DFT results

We ran PBEsol on tetragonal In1 Nb2 Sc2 Ti1 in P4/mmm and found that its magnetic moment is 0.00 μB/atom.

When hexagonal K2 O3 Zr1 in P6_3/mcm is calculated with HSE06+D3, the magnetic moment is 0.00 μB/atom.

We ran optB86b-vdW on beta-RhBi2 and found that its magnetic moment is 0.00 μB/atom.

When monoclinic O7 Sr1 W2 in P2_1/c is calculated with r2SCAN, the magnetic moment is 0.00 μB/atom.

We ran r2SCAN on rhombohedral Al1 Mg2 O6 V1 in R3 and found that its magnetic moment is 0.00 μB/atom.

We ran r2SCAN on tetragonal Cu2 Li1 Pd2 in I4/mmm and found that its magnetic moment is 0.00 μB/atom.

We ran r2SCAN on hexagonal Pt1 S1 in P6_222 and found that its magnetic moment is 0.00 μB/atom.

When rhombohedral C2 Li1 Si2 in R-3m is calculated with r2SCAN, the magnetic moment is 0.00 μB/atom.